First-principles data

clean (110) facet of Mo, trimethylindium adsorbed on a full inhibitor layer of aniline (bound by aniline → C6H6N* + ½ H2; 2.6 per nm²), less one molecule per cell,, 1.54 nm² cell | r²SCAN+rVV10 | minimum C(molecule)–Mo(surface) distance 2.30 Å | minimum In(molecule)–Mo(surface) distance 2.93 Å | precursor In height relative to the top of the undisturbed layer (highest heavy atom) 0.1 Å | sum of the Bader net atomic charges over the adsorbed molecule -0.62 e